NiPd2PtSi4 (Pm, #6) (+1% uniaxial strain along [010]) was studied in GGA-PBE, where its electronic DOS in a window of about ±0.2 eV centered on the Fermi energy equals 0.260 states/eV per atom.

Tl3In3LuMg (P-4m2, #115) (+0.5% biaxial strain in the (001) plane) was studied in GGA-PBE, where its electronic DOS in a window of about ±0.2 eV centered on the Fermi energy equals 0.527 states/eV per atom, its E_strain equals 0.304 meV per atom and its mean in-plane stress (negative in compression) equals 0.244 GPa.

Within GGA-PBE, CdSnSe2 (R-3m) is found to have an E_form of -0.5 eV atom⁻¹.

Within WC, KLaHf2O6 (Amm2) is found to have an E_form of -3.5 eV atom⁻¹.

Within GGA-PBEsol, Ni5Pt4Fe3 (Pmmm, #47) (+2.4% uniaxial strain along [001], other dimensions held) is found to have a ⟨dNN⟩ of 2.580 Å, a shortest Pt nearest-neighbour distance of 2.574 Å and a longest center-to-vertex distance in the Pt coordination polyhedron of 2.719 Å.

Within r2SCAN+rVV10, Ta2WMoSe8 (P3m1) is found to have an electronic DOS in a window of about ±0.4 eV centered on the Fermi energy of 0.335 states/eV per atom.

AgZr2C (P63/mmc, #194) (-1% biaxial strain in the (0001) plane) was studied in GGA-PBEsol, where its lattice parameter a equals 3.226 Å, its length of lattice vector c equals 14.74 Å, its density ρ equals 7.558 g cm⁻³, its ⟨dNN⟩ equals 2.456 Å, its shortest C nearest-neighbour distance equals 2.262 Å and its longest center-to-vertex distance in the C coordination polyhedron equals 2.262 Å.

ZnHgSeTe (R3m, #160) was studied in GGA-PBE, where its lattice parameter a equals 4.374 Å, its length of lattice vector c equals 21.73 Å, its density ρ equals 6.540 g cm⁻³ and its ⟨dNN⟩ equals 2.643 Å.

Within HSEsol, Ge2Sb2Se5 (Cm, #8) (+0.8% biaxial strain in the (010) plane) is found to have a theoretical lowest direct band-gap energy E_dir of 0.412 eV.

Within GGA-PBE, TiHfBa2O6 (Fm-3m, #225) is found to have a theoretical lowest direct band-gap energy E_dir of 2.444 eV.

Within r2SCAN+SOC, IrMo2VO8 (Imm2, #44) (at 10 GPa) is found to have a theoretical electronic band gap of 0.0 eV.

Pt5Ge2Si3 (C2/m) (on the lattice of Co5Ge2Si3) was studied in DFT-LDA, where its electronic DOS in a window of about ±0.2 eV centered on the Fermi energy equals 0.275 states/eV per atom.